InAlGa2P3Sb [Pm] was studied in MACE-MPA-0+D3(BJ) (machine-learned potential), where its Hill-averaged shear modulus G_H equals 31.93 GPa, its E_Hill equals 83.87 GPa, its highest Gamma-point phonon wavenumber of the calculated cell equals 392.4 cm^-1, its excess enthalpy over a mechanical mixture of Pm InGa3P3Sb and Pm InAl3P3Sb equals -7.713 meV atom⁻¹, its Hill-averaged Poisson ratio equals 0.313 and its theoretical Vickers hardness (H_v, empirical model) equals 4.821 GPa. Within PET-OMAD-S (machine-learned potential), Pt2CuIn4 [No. 166] is found to have a Hill-averaged shear modulus G_H of 17.88 GPa, an E_Hill of 50.38 GPa, a c11 of 102.7 GPa, a c12 of 85.35 GPa, a c13 of 78.51 GPa and a c33 of 150.1 GPa. Fe4Co2PtNi9 [No. 47] was studied in PET-OMat-S (machine-learned potential), where its Hill-averaged shear modulus G_H equals 95.54 GPa, its E_Hill equals 237.6 GPa and its Hill-averaged Poisson ratio equals 0.243. Pd5AgSn3 [No. 193] was studied in MACE-MPA-0 (machine-learned potential), where its Hill-averaged shear modulus G_H equals 24.88 GPa, its E_Hill equals 69.55 GPa, its c11 equals 169.4 GPa, its c12 equals 113.8 GPa, its c13 equals 74.57 GPa and its c33 equals 161.3 GPa. Ni2AgCu5 [Pmm2] was studied in SevenNet-0 (machine-learned potential), where its Hill-averaged shear modulus G_H equals 37.50 GPa, its E_Hill equals 103.4 GPa, its Hill-averaged Poisson ratio equals 0.379, its polycrystalline longitudinal sound velocity equals 4.590 km/s, its transverse sound velocity v_t of the polycrystalline aggregate equals 2.026 km/s and its θ_D from elastic constants equals 294.7 K. Within PET-OMat-S (machine-learned potential), CoAg3Cu2 [No. 156] is found to have a Hill-averaged shear modulus G_H of 33.92 GPa, an E_Hill of 92.54 GPa, a c11 of 176.2 GPa, a c12 of 95.63 GPa, a c13 of 75.73 GPa and a c33 of 174.8 GPa. ZnCdSn2O6 [No. 155] was studied in MACE-MPA-0 (machine-learned potential), where its Hill-averaged shear modulus G_H equals 69.12 GPa, its E_Hill equals 181.1 GPa, its highest Gamma-point phonon wavenumber of the calculated cell equals 681.8 cm^-1, its Hill-averaged Poisson ratio equals 0.310, its polycrystalline longitudinal sound velocity equals 6.040 km/s and its transverse sound velocity v_t of the polycrystalline aggregate equals 3.169 km/s. PdAuAl4 [No. 123] was studied in MACE-MPA-0 (machine-learned potential), where its Hill-averaged shear modulus G_H equals 41.02 GPa, its E_Hill equals 109.2 GPa, its c11 equals 163.2 GPa, its c12 equals 70.62 GPa, its c13 equals 87.65 GPa and its c33 equals 150.5 GPa.